Computed values

## hafnium oxide in Pca2₁, No. 29, (C_O–La_Hf) defect complex, charge 0, spin 1/2, on the O site with 4 Hf at a mean 2.18 Å, about C1 symmetry, nucleus: Hf with 7 O at 1.99 to 2.61 Å and 1 C at 2.14 Å, 2.14 Å from the atom with the most spin
HSE06 results
remark: the electron may be partly the host's own; the isotropic part lacks core polarization
principal component of A(¹⁷⁷Hf) with the smallest absolute value: -15.4 MHz
intermediate-magnitude principal value of the ¹⁷⁷Hf hyperfine tensor: -17.8 MHz
largest-magnitude principal value of the ¹⁷⁷Hf hyperfine tensor: -19.0 MHz